Calculated properties

Compound & Space group & Functional & Reflectivity (450 nm) [%] & Reflectivity (550 nm) [%] & Reflectivity (633 nm) [%] & Reflectivity (650 nm) [%] \\
\hline
LiIr & P-6m2 & r²SCAN & 58 & 49 & 41 & 40 \\